formula & space group & functional & electron effective mass [m0] \\
\hline
Li2MgBr4 & Cmmm, No. 65 & rSCAN & 0.33 \\
H3Se2 & P1 & r2SCAN+D3(BJ) & 0.51 \\
NaMg3CdP3 & Pmm2 & LDA & 0.39 \\
YIn3AlN5 & R3m, No. 160 & HISS & 0.20 \\